Calculated properties

compound	case	functional	remark	result
amorphous hydrogenated silicon carbide (a-SiC:H) containing 42 at.% hydrogen (Si40C44H60 model)	reaction Si-CH3 + NH3 → Si-NH2 + CH4 of one molecule with one Si-CH3 bond, at one 1.88 Å bond picked as typical, with the attacked Si bonded to 4 C, and the leaving C to 3 H and 1 Si at angles of 106°, 108° and 120° to the bond	transition-state theory on r2SCAN+rVV10	not checked against measurements; the glass is a bond-switching model; may be several orders of magnitude too high; no tunnelling or back reaction	log10 of the rate constant in s⁻¹ from the pre-reaction complex at 25 °C -28.8; lg r at 25 °C (reaction frequency r per bond in s⁻¹, gas uptake equilibrated at 1 bar) -37.2
gas-phase reaction CH2CCHC(CH2)OH → CH2CCHCCH + H2O	-	transition-state theory on r2SCAN-D4//PBE0-D3(BJ) with Lindemann falloff	the same calculation in ωB97M-V missed its lab check on main-group rates	log10 k (s⁻¹) at 300 °C in 100 Pa N2 -12.2
phosphosilicate glass (PSG) with P:Si = 1:8 (Si32P4O74 model)	reaction Si-O + HCl → Si-Cl + H-O of one molecule with one Si-O bond, at one 1.61 Å bond picked as typical, with the attacked Si bonded to 4 O, and the leaving O to 2 Si at an angle of 158° to the bond	transition-state theory on r2SCAN+rVV10	not checked against measurements; the glass is a bond-switching model; may be several orders of magnitude too high; no tunnelling or back reaction	log10 of the rate constant in s⁻¹ from the pre-reaction complex at 25 °C -25.3; lg r at 25 °C (reaction frequency r per bond in s⁻¹, gas uptake equilibrated at 1 bar) -27.4
inward hopping of H at the Al (111) facet	2.0 H atoms/nm², from its most stable site on the surface to that up to 2.15 Å deep, no tunneling	rev-vdW-DF2 + harmonic transition-state theory	-	decimal logarithm of the rate constant k in reciprocal seconds at 200 °C 7.7; decimal logarithm of the rate constant k in reciprocal seconds at 300 °C 8.7; decimal logarithm of the rate constant k in reciprocal seconds at 400 °C 9.4